Simulation summary

cubic Ga$_{8}$BiAs$_{7}$ [F$\bar{4}$3m]; r²SCAN+rVV10; net magnetic moment μ 0.00 μB/atom
Ca2RuIrO6 [P21/c]; hybrid DFT (HSE06); net magnetic moment μ 0.30 μB/atom
HoCuAl [P-62m]; DFT (r2SCAN) (remark: 4f moments left out); net magnetic moment μ 0.00 μB/atom; vs observed: saturation moment per atom 2.86 μB (Fe2P type, printed per rare-earth atom)
trigonal BiAlTeO$_{6}$ [P312]; DFT (r2SCAN); net magnetic moment μ 0.00 μB/atom
orthorhombic MnAlB [Cmcm]; DFT (r2SCAN); net magnetic moment μ 0.00 μB/atom
CrMoSe4 [P-6m2]; r²SCAN+rVV10; net magnetic moment μ 0.00 μB/atom
orthorhombic Sr$_{2}$HfS$_{4}$ [Pbca]; r²SCAN+rVV10; net magnetic moment μ 0.00 μB/atom
tetragonal MgZn$_{3}$S$_{4}$ [I$\bar{4}$2m]; HSEsol; net magnetic moment μ 0.00 μB/atom